First-principles data

| Compound | Symmetry | System | Method | Remark | Result |
|---|---|---|---|---|---|
| Co2NiGe2 | Pmma | Au incorporated on the Co sublattice (10-fold site), 1 in 12 | r2SCAN | doubtful: it includes the strain energy of another functional's geometry | substitution energy 1.21 eV |
| Hf3Ti2C2N3 | Imm2 | (010) surface, 8.9 Å film | LDA | doubtful | density of states within about 0.2 eV of the Fermi level 0.242 states/eV per atom |
| CaSrS2O8 | P-3m1 | - | HSE06 | - | computed widest gap near the Fermi level 7.138 eV; computed gap between filled and empty levels 7.138 eV |
| MnV2Br6 | C2/m | neutral Br vacancy defect (next to 3 V), 27-atom cell | r2SCAN+rVV10 | not the ground state | net spin moment of the cell 34 μB; largest spin moment on one atom 4.625 μB |
| Hf2RuAu6 | C2/m | (001) surface, 18.5 Å film | r2SCAN | - | density of states within about 0.2 eV of the Fermi level 0.329 states/eV per atom |
| TlK2Cl3 | Immm | - | PET-OMAD-S (machine-learned potential) | - | lowest optical phonon at the zone centre (negative if imaginary) 45.45 cm⁻¹ |
| Pd9Hf2Mg | P4/mmm | Zn incorporated on the Pd sublattice (site 2 of 4), 1 in 18 | rev-vdW-DF2 | doubtful: it includes the strain energy of another functional's geometry | substitution energy 0.21 eV |
| BaTiBi3 | P63/mmc | (10-10) surface, 6.5 Å film | r2SCAN | - | surface energy 0.29 J/m² |
| TlYSSe | P6_3mc | - | SevenNet-0 (machine-learned potential) | - | volume 28.1 Å³ per atom |
| Zr3CP | Cmcm | - | vdW-DF3-opt2 | - | density of states within about 0.2 eV of the Fermi level 0.424 states/eV per atom |
| Pd2P2O7 | C2/c | Au incorporated on the Pd sublattice (site 2 of 2), 1 in 8 | r2SCAN | - | computed widest gap near the Fermi level 0.811 eV; computed gap between filled and empty levels 0.811 eV |
| ScV2AlO6 | R3 | Ge substituting for Al, 1 in 4 | r2SCAN+rVV10 | doubtful: the average over energy may be far from the value at the Fermi level itself, and can even change the other way | density of states within about 0.4 eV of the Fermi level 0.245 states/eV per atom |
| MnPd2Te4 | I4_1/amd | - | PBEsol+DMFT | - | largest lasting moment of a d shell in the paramagnet 3.265 μB; largest instantaneous moment of a d shell 3.497 μB |
| Sn3VS4Se4 | P2/m | Bi incorporated on the S sublattice (next to 3 Sn), 1 in 8 | r2SCAN+D3(BJ) | - | density of states within about 0.4 eV of the Fermi level 0.216 states/eV per atom; spin polarisation near the Fermi level 47.70 %; net spin moment of the cell 3.074 μB; largest spin moment on one atom 1.675 μB |
| Co5Fe3 | P3m1 | - | MEAM (force field) | - | elastic constant C44 64.46 GPa; Poisson's ratio (Hill average) 0.336; longitudinal speed of sound in a polycrystal 5.908 km/s; transverse speed of sound in a polycrystal 2.936 km/s; elastic Debye temperature 436.8 K |
| CrIr5 | Amm2 | (110) surface, 3.4 Å film | PBEsol | - | work function 5.06 eV |
| SnIn2Rh2 | P-3m1 | - | r2SCAN | - | volume 19.1 Å³ per atom |
| monazite-type CaSeO4 | - | F incorporated on the O sublattice (site 4 of 4), 1 in 16 | PBEsol | - | net spin moment of the cell 1 μB; largest spin moment on one atom 0.240 μB |
| Mo3Ti | - | (010) slab, about 9 Å thick ({110} on the underlying cubic axes), with Ta for the outermost Ti | mBEEF | - | density of states within about 0.2 eV of the Fermi level 0.751 states/eV per atom |
| Fe4Co3Ni | R-3m | neutral Co vacancy (site 2 of 2), 32-atom cell, from the pure elements | PBEsol | - | formation energy 1.52 eV |
| Zr3O | R-3c | (10-10) surface, 4.8 Å film | r2SCAN+rVV10 | - | work function 3.22 eV |
| Mo3TiSe2Te6 | P3m1 | P incorporated on the Te sublattice (site 1 of 6), 1 in 18 | r2SCAN+rVV10 | - | lattice constant a 3.523 Å; lattice constant c 27.33 Å; mean distance from the doped site to its 3 nearest neighbours 2.391 Å; change in volume per atom -1.462 % |
| Mo4Rh5Zn | P4/mmm | (110) surface, 3.9 Å film | HSEsol | doubtful: it includes the strain energy of another functional's geometry | surface energy 2.91 J/m² |
| (10-11) TlOsO3 surface | R-3 | 9.0 Å film | PBEsol | - | surface energy 0.47 J/m² |
| RuCd5Te6 | P1 | close pair | OFR2 | doubtful: it includes the strain energy of another functional's geometry | interaction energy of the pair (negative for attraction) -1.438 eV |
| (110) Fr2Se surface | Fm-3m | 14.9 Å film | HSEsol | - | electron affinity 1.66 eV |
| (010) Pd5Pt2Fe2 surface | C2/m | 3.8 Å film | PBEsol+DMFT | - | largest lasting moment of a d shell in the paramagnet 3.030 μB; largest instantaneous moment of a d shell 3.131 μB |
| PdTa2S6 | C2/m | - | LDA | - | density of states within about 0.4 eV of the Fermi level 0.139 states/eV per atom |
| In4Ba3Ge2 | C2/m | neutral In self-interstitial, 27-atom cell | optB88-vdW | - | density of states within about 0.4 eV of the Fermi level 0.416 states/eV per atom |
| Pt7SbS8 | P1 | far pair | PBEsol | - | computed gap between filled and empty levels 0.000 eV |
| Li5CuO4 | C2/m | (100) surface, 6.7 Å film | HSE06 | - | electron affinity 4.15 eV |
| WMoO6 | Pm | - | r2SCAN+rVV10 | - | volume 12.3 Å³ per atom |